Computed values

formula; system; theory; remark; result
rock salt GaN with Sc on 12.5% of the cation sites; stress-free, one quasi-random Ga42Sc6N48 cell; HSE06 on r2SCAN+rVV10 geometries; the same calculation in r2SCAN+rVV10 missed its lab check; ΔE relative to wurtzite 730.7 meV per formula unit
F at an interstitial site in amorphous In-Ga oxide (In:Ga = 1:2 at. ratio); fluoride site in the -1 state, F bound to 2 Ga (1.91, 2.29 Å), E_F at the CB edge, ref. ½F2; DD-PBE0; "a learned potential made the glass; not checked against measurements; one site in one model"; E_form, charge state -1 -3.76 eV